[r²SCAN+rVV10] α-cristobalite SiO2(101) with 4.9 single silanols per nm², surface O atom (bonded to Si, and to B of the adsorbate; 0.3 Å below the adsorbate-free surface's top heavy atom) beside the adsorbed product of the step O-BCl2* + NH3 → O-BCl(NH2)* + HCl (earlier: BCl3 binds at O-H and loses Cl as HCl), coverage 0.61 per nm² (remark: the product may have lower forms): d(O–Si) = 1.61 angstrom, oxygen–boron bond distance to the adsorbate = 1.34 angstrom
[ωB97M-V//r²SCAN+rVV10] bulk InF3 (R-3c), etch reaction InF3(s) + 3 HI(g) → InI3(g) + 3 HF(g) (remark: only r2SCAN+rVV10 has a lab check's verdict): overall reaction energy per atom removed = 0.59 eV
[r²SCAN+rVV10] single W adatom on the Ag(111) surface, no reaction with the surface (remark: this method missed its lab check): E_b = E_slab + E_atom − E_slab+atom = 2.35 eV
[r²SCAN on HSE06 geometries] wurtzite ZnO (P63mc), Cu on Zn's site next to interstitial H, charge +1, spin 1/2, about Cs symmetry, nucleus: O with 1 Cu at 1.84 Å and 3 Zn at 1.98 to 2.02 Å, 1.84 Å from the atom with the most spin, mean of 2 alike: ¹⁷O C_Q = -1.69 MHz, N↑ − N↓ in the atom's Voronoi cell = 0.096 electrons
[DFT-LDA] wz-GaN with a cation-site Sc concentration of 25%, (0001) film with ε_xx = ε_yy = -3% in the film plane, one Ga36Sc12N48 SQS supercell, all dipoles reversed together via the layered hexagonal structure: spontaneous polarization P_s (half the switched charge along c) = 138.4 μC cm⁻²
[HSE06 + Boltzmann transport with a constant mean free path] Li9Al4 (C2/m), r2SCAN structure, axes b < c < a (remark: the same calculation in r2SCAN missed its lab check; a component's sign depends on the scattering that is assumed): directionally averaged low-field Hall coefficient R_0 at T = 295 K = -0.737 ×10⁻¹⁰ m³/C
[rev-vdW-DF2//r²SCAN+rVV10] clean (100) surface of TiN, reaction [C5H7O2]* + WF6 → F* + [C5H7O2]WF5* at a full inhibitor layer of acetylacetone (enol) (bound by Hacac → C5H7O2* + ½ H2; 3.4 per nm²), less one molecule per cell,, simulation cell cross-section 1.78 nm² (remark: not checked against measurements; other bonds change too): ΔE_rxn (separated reactants → adsorbed products) = -2.52 eV
[ωB97M(2)//PBE0-D3(BJ)] gas-phase reaction Si(vinyl)(OMe)3 → Si(OMe)3 + vinyl (remark: not checked against measurements): ΔH_diss(298 K) of the bond = 443.3 kJ mol⁻¹
[DD-PBE0 on r²SCAN+rVV10 geometries] rutile TiO2 with 2 Al_Ti and 1 V_O per 16-f.u. cell, lowest arrangement found, (110) film strained 50% of the way to the lattice of SnO2, space group Cm (remark: not checked against measurements; the rutile cell can't hold a distortion that may lower it; for one orientation of the dopants): calculated band-gap energy = 3.38 eV
[transition-state theory on optB88-vdW//r²SCAN+rVV10 (no better than guessing on published processes)] bare Cu(111) vs. methylated a-SiO2 as a SiOCH model (2.8 nm⁻² Si-CH3, 1.4 nm⁻² OH), initial uptake of bis(cyclopentadienyl)ruthenium after the inhibitor butanethiol (100 Pa; a full layer wherever it stays), precursor partial pressure 10 Pa (remark: r2SCAN+rVV10 missed its lab check on sticking probabilities; first steps on ideal surfaces, not a film's selectivity; one patch of a glass that a learned potential made; the slab may have a lower form; this approach missed its lab check on selectivity; uptake on Cu(111) is rough; uptake on SiOCH may be too low): orders of magnitude by which uptake on Cu(111) is faster than on SiOCH at 150 °C = -28.1, orders of magnitude by which uptake on Cu(111) is faster than on SiOCH at 250 °C = -23.5
[HSE06 on r²SCAN+rVV10 geometries] AlN:Zn,Si (16.7 and 16.7 cat%, respectively), layered hexagonal structure with the layers fixed flat, unstressed, disorder represented by a single Al32Zn8Si8N48 quasirandom cell (remark: this method missed its lab check): calculated band-gap energy (counting any defect levels) = 3.52 eV
[r2SCAN meta-GGA] wz-Al0.67Sc0.33N with a cation-site Y concentration of 16.7%, (0001) film, +1% biaxial strain, one Al24Sc16Y8N48 SQS, single-domain (remark: the same calculation in r2SCAN+rVV10 missed its lab check): piezoelectric strain coefficient d33,f of a clamped thin film, normal to the film plane = 19.73 pm/V